{"compound": "pseudobrookite-type Al₂TiO₅", "method": "hybrid DFT (HSE06)", "BTE-calculated a-axis lattice thermal conductivity κL at T = 600 K at the HSE06 level [W/mK]": 5.06, "κph,b (600 K, HSE06 BTE) [W/mK]": 6.25, "c-axis lattice thermal conductivity at 600 K from the Boltzmann transport equation with HSE06 [W/mK]": 6.07, "phonon mean free path at 50% cumulative lattice thermal conductivity at 600 K (BTE, HSE06) [nm]": 28.7, "average isotopically pure lattice thermal conductivity at 600 K (BTE, HSE06) [W/mK]": 5.80, "four-phonon scattering fraction for heat-carrying phonons at 600 K (BTE, HSE06) [%]": 16.7}